Computed values

HfAu2 [I4/mmm] by r2SCAN meta-GGA -> bulk modulus of elasticity 168 GPa
Sr₂TiO₉As₂ [#9] by r2SCAN meta-GGA -> bulk modulus of elasticity 92.8 GPa
Pd₂Ba₆As [#12] by r2SCAN+rVV10 -> bulk modulus of elasticity 12.2 GPa
Pd₂NiSr₈ [#12] by r2SCAN+rVV10 -> bulk modulus of elasticity 15.8 GPa
BiYSiO₅ [#61] by r2SCAN meta-GGA -> bulk modulus of elasticity 119 GPa
Ta3V2W3 [Immm] by r2SCAN meta-GGA -> bulk modulus of elasticity 219 GPa
Zr6RhIn2 [P-62m] by r2SCAN meta-GGA -> bulk modulus of elasticity 107 GPa
Nb3Cr8Al [P3m1] by r2SCAN meta-GGA -> bulk modulus of elasticity 230 GPa
LiTaO3 [R3m] by r2SCAN meta-GGA -> bulk modulus of elasticity 170 GPa [expt.: LiTaO3 (R3c): bulk modulus = 125.9 GPa (single crystal, 298 K, constant E, Reuss value from measured single-crystal elastic constants)]
ScInSe2 [R3m] by r2SCAN+rVV10 -> bulk modulus of elasticity 45.8 GPa
Zn₂La₂Ge [#12] by r2SCAN meta-GGA -> bulk modulus of elasticity 57.4 GPa
GaIr₃Sc₄ [#123] by r2SCAN meta-GGA -> bulk modulus of elasticity 150 GPa
AgInGe2O6 [C2/c] by r2SCAN meta-GGA -> bulk modulus of elasticity 89.7 GPa
KHf₂As₃O₁₂ [#167] by r2SCAN meta-GGA -> bulk modulus of elasticity 110 GPa
Ba3Al2ZrO8 [P-3m1] by r2SCAN meta-GGA -> bulk modulus of elasticity 110 GPa
Ca4Ni2RuC5 [C2/m] by r2SCAN meta-GGA -> bulk modulus of elasticity 85.8 GPa
V12RhAl3 [Pmmm] by r2SCAN meta-GGA -> bulk modulus of elasticity 169 GPa
Zr₄InS₈ [#216] by r2SCAN meta-GGA -> bulk modulus of elasticity 50.0 GPa
AgSn2(PO4)3 [R-3c] by r2SCAN meta-GGA -> bulk modulus of elasticity 138 GPa
ZnSnSi2O6 [C2/c] by r2SCAN meta-GGA -> bulk modulus of elasticity 66.9 GPa
ZrHf₇O₁₆ [#119] by r2SCAN meta-GGA -> bulk modulus of elasticity 192 GPa
Ca₃Sr₁₂Ba [#123] by r2SCAN meta-GGA -> bulk modulus of elasticity 12.1 GPa
ZnTm₂BaO₅ [#62] by r2SCAN meta-GGA -> bulk modulus of elasticity 147 GPa
ZnLa₂Ge [#11] by r2SCAN meta-GGA -> bulk modulus of elasticity 54.4 GPa